Simulation summary

At the PBE+U level, SrMn2O4 (space group Ama2) shows a total magnetic moment per atom of 0.00 μB/atom. At the r²SCAN+rVV10 level, Ba3AgFeS5 (space group P-1) shows a total magnetic moment per atom of 0.00 μB/atom. At the r²SCAN+rVV10 level, LiPbIF2 (space group P4mm) shows a total magnetic moment per atom of 0.00 μB/atom. At the r²SCAN level, H-LaBO3 (space group P21/m) shows a total magnetic moment per atom of 0.00 μB/atom.